Simulation summary

YSc2Pd3 in P4/mmm, at 2.5 GPa; DFT (r2SCAN); lattice constant a 3.319 Å; lattice parameter c 10.16 Å; theoretical density 7.391 g/cm^3; avg. NN distance rNN 2.850 Å; shortest Sc–X distance (X in the first shell) 2.802 Å; maximum distance from Sc to its first-shell neighbors 2.856 Å
Zn2HgS2Te in Imm2; DFT (r2SCAN) (remark: doubtful: it includes the strain energy of another functional's geometry); formation energy -0.61 eV atom⁻¹
alpha-zinc phosphide in P42/nmc, at 10 GPa; DFT (r2SCAN); directionally averaged hole effective mass (harmonic mean) 0.239 m_e
orthorhombic CuSrO2, at 5 GPa; DFT (r2SCAN); maximum distance from Cu to its first-shell neighbors 1.946 Å; relative volume change -4.830 %
orthorhombic Ga4PtIrSr2 in Amm2, +0.75% biaxial strain in the (001) plane; DFT (PBEsol); volume per atom 21.3 A^3/atom
cubic PtMn2Cr in Fm-3m; DFT (r2SCAN) (remark: doubtful: the run may have ended in a false, metastable or unconverged electronic or spin state); theoretical density 9.677 g/cm^3; avg. NN distance rNN 2.709 Å; lattice constant a 6.257 Å; average of the 8 shortest interatomic distances from the Pt site 2.709 Å
orthorhombic CuRhLa2Ge4 in Amm2; DFT (PBEsol); formation energy -0.80 eV atom⁻¹
orthorhombic GaVO4 (gallium vanadate) in Cmcm, +0.75% uniaxial strain along [100]; DD-RSH-CAM; computed Eg (direct) 6.526 eV
Cs4PtO4 in C2/m, +3% biaxial strain in the (001) plane, other dimensions held; DFT (r2SCAN); density of electronic states g(E) within roughly 0.2 eV on either side of the Fermi level 1.321 states/eV per atom; total energy per atom referenced to zero strain 9.494 meV/atom; average in-plane stress (tensile positive) 1.955 GPa
Gd2CoAl4Sn2 in I4/mmm; MACE-MPA-0 (machine-learned potential); formation energy -0.56 eV atom⁻¹
hexagonal PdCaP in P63/mmc, on the lattice of SrPdP; MACE-MPA-0 (machine-learned potential); K0 49 GPa
orthorhombic CdGeAs2 (cadmium germanium arsenide) in Amm2, on the lattice of CdSiAs2; DFT (r2SCAN); density of electronic states g(E) within roughly 0.4 eV on either side of the Fermi level 0.239 states/eV per atom
cubic GeSe (germanium selenide) in F-43m; rev-vdW-DF2; energy relative to the Pmma phase 189.5 meV/atom
HfB12 in Fm-3m; LAK; density of electronic states g(E) within roughly 0.4 eV on either side of the Fermi level 0.092 states/eV per atom
monoclinic AgP3O8 in C2/m; DFT-LDA (remark: doubtful: it relaxed to a cell whose proportions differ from the given one's by over 8%); volume per atom 10.7 A^3/atom
cubic SnNb15 in Pm-3m; OFR2 (remark: doubtful: it includes the strain energy of another functional's geometry); formation energy -0.03 eV atom⁻¹
BaAg2GeSSe3 in P1; GW (G₀W₀@r2SCAN); computed band gap 1.30 eV
tetragonal GaMn8 in I4/mmm; DFT (r2SCAN); volume per atom 10.9 A^3/atom
orthorhombic Pd2NaCs3H4 in Amm2; PET-MAD-S 1.6+D3(BJ) (machine-learned potential); volume per atom 23.8 A^3/atom
PrFeSi in P4/nmm; DFT (PBEsol); theoretical density 7.338 g/cm^3; avg. NN distance rNN 2.493 Å; lattice constant a 3.976 Å; lattice parameter c 6.437 Å; average of the 4 shortest interatomic distances from the Fe site 2.309 Å; vs experimental value: a = 4.072, c = 6.927 Å (PbFCl type)
monoclinic SnVTiTaS8 in P2/m; vdW-DF2; net magnetization 0.15 Bohr magnetons per atom
rhombohedral GaInSSe in R3m, +0.8% biaxial strain in the (0001) plane; rVV10; total energy per atom referenced to zero strain 0.896 meV/atom; average in-plane stress (tensile positive) 0.674 GPa
W3Ag2Ni in P4/mmm; DFT (PBEsol) (remark: without LO-TO splitting); maximum zone-center phonon frequency (no LO-TO splitting) 207 1/cm
tetragonal CuLi2AsS4 in I-42m; hybrid DFT (HSE06); computed band gap 2.09 eV
orthorhombic Pt4Zr2HfGe2Si2 in Immm; HSEsol; computed band gap 0.00 eV
triclinic C14H10N4O4 in P-1; DSH; computed band gap 6.56 eV
tetragonal InFe2Hf in P4/mmm, on the lattice of TiFe2In; DFT-LDA; computed band gap 0.00 eV
orthorhombic Ga2Ti5HfO2 in Amm2; optB88-vdW; density of electronic states g(E) within roughly 0.2 eV on either side of the Fermi level 0.656 states/eV per atom
orthorhombic NiV2O6 (nickel metavanadate) in Cmmm; DFT (PBEsol); net magnetization 0.14 Bohr magnetons per atom
triclinic C20H10I8O4 in P-1; SevenNet-l3i5+D3(BJ) (machine-learned potential); formation energy -0.13 eV atom⁻¹
monoclinic WOF4 (tungsten oxytetrafluoride) in C2/c; hybrid DFT (HSE06); computed band gap 6.24 eV
rhombohedral CaRb2Se2O8 in R-3m, -2.25% biaxial strain in the (0001) plane, other dimensions held; hybrid DFT (HSE06) (remark: doubtful); directionally averaged hole effective mass (harmonic mean) 4.943 m_e